Simulation summary

Br₄MgNi (#166) by r2SCAN+U+rVV10 -> net magnetization 0.33 μB per atom
EuNa₃Nb₂O₁₂Ti₂ (#1) by r²SCAN -> net magnetization 0.30 μB per atom
Ba₃CuO₆Pt (#15) by r2SCAN+U -> net magnetization 0.00 μB per atom
Ba₂GdInSe₅ (#36) by r2SCAN+rVV10 -> net magnetization 0.00 μB per atom
CoSnY₄ (#15) by r²SCAN -> net magnetization 0.00 μB per atom
MgNi₂O₆Te (#14) by r2SCAN+U -> net magnetization 0.00 μB per atom
Ba3Sr2In2 (R-3m) by r²SCAN -> net magnetization 0.03 μB per atom
CaSr₂Zn (#44) by r²SCAN -> net magnetization 0.00 μB per atom
Ba3MnTa4O15 (P4/mbm) by r2SCAN+U -> net magnetization 0.00 μB per atom
Sc4AgIn3 (P4/mmm) by r²SCAN -> net magnetization 0.00 μB per atom
C₈H₁₂Cl₆CuN₄S₂ (#2) by r2SCAN+rVV10 -> net magnetization 0.00 μB per atom
HfN₂NpTe (#11) by r²SCAN -> net magnetization 0.00 μB per atom
AsO₅VZn (#62) by r²SCAN -> net magnetization 0.00 μB per atom
CoPdPt2 (R-3m) by r²SCAN -> net magnetization 0.76 μB per atom
CuPdS₄Sn (#74) by r²SCAN -> net magnetization 0.00 μB per atom
Br₆MgPuRb (#163) by r2SCAN+U -> net magnetization 0.56 μB per atom
FrMn₅Se₈ (#12) by r²SCAN -> net magnetization 1.43 μB per atom
AlGa₂La₅ (#140) by r²SCAN -> net magnetization 0.17 μB per atom
Ag3PdCl6F2 (C2/m) by r²SCAN -> net magnetization 0.08 μB per atom
BrClFe (#36) by r2SCAN+U+rVV10 -> net magnetization 0.00 μB per atom
Al₂₀GdV₂ (#227) by r²SCAN -> net magnetization 0.00 μB per atom
NpO₈P₂Pb (#148) by r2SCAN+U -> net magnetization 0.25 μB per atom
CrMnTe₄ (#10) by r2SCAN+rVV10 -> net magnetization 0.00 μB per atom
In₃La₉N₂ (#164) by r²SCAN -> net magnetization 0.12 μB per atom